Crystal & System & Method & Remark & Result \\
\hline
CH$_3$OH(ads) → CH$_3$O(ads) + H(ads) on Mo(110) at a PhEt precoverage of 1.7 nm⁻² & 1.75 nm² cell, PhEt: ethylbenzene & harmonic transition-state theory on RPBE//rev-vdW-DF2 & the search may have missed a lower arrangement of the layer; any barrier to entering the layer is left out & log10 γ (reaction probability per gas-phase collision with the surface, no blocking by the layer, 300 °C) -6.7 \\
breakdown of (CH₃)₂NNH₂* into N(CH₃)₂* and NH₂* on an Ir(111) surface carrying a preadsorbed F layer of 11.6 atoms per nm² & A = 1.03 nm² & harmonic transition-state theory on r²SCAN+rVV10//rev-vdW-DF2 & the same calculation in rev-vdW-DF2 missed its lab check on clean surfaces' barriers; any barrier to entering the layer is left out; may be too fast, as any rise to the separated fragments isn't counted & log10 γ (reaction probability per gas-phase collision with the surface, no blocking by the layer, 300 °C) 0.0 \\
the reaction O2* → 2 O* on Rh(111) precovered with 6.0 Cl per nm² & 1.01 nm² cell & harmonic transition-state theory on rev-vdW-DF2 & this method missed its lab check on clean surfaces' barriers; any barrier to entering the layer is left out & log10 γ (reaction probability per gas-phase collision with the surface, no blocking by the layer, 300 °C) 0.0 \\
RuO$_2$(a) → RuO(a) + O(a) on the Ru(0001) surface with a preadsorbed oxygen density of 3.9 atoms/nm² & slab cell with a surface area of 1.02 nm² & harmonic transition-state theory on rev-vdW-DF2 & this method missed its lab check on clean surfaces' barriers; the layer rearranges into a higher form than its reference, and a lower one may exist; any barrier to entering the layer is left out & log10 γ (reaction probability per gas-phase collision with the surface, no blocking by the layer, 300 °C) 0.0 \\
MoF$_6$* → MoF$_5$* + F* on Si-terminated tetragonal MoSi$_2$(112) with 16.9 preadsorbed Si atoms/nm² & slab cell with a surface area of 1.24 nm² & harmonic transition-state theory on rev-vdW-DF2 & this method missed its lab check on clean surfaces' barriers; the layer has a lower arrangement that the search missed; the surface itself rearranges; counts from the reactant's rearranged layer; only an estimate, as no saddle converged; further bonds break past the saddle & log10 of the probability of reaction per surface impingement from the gas at 300 °C 0.0 \\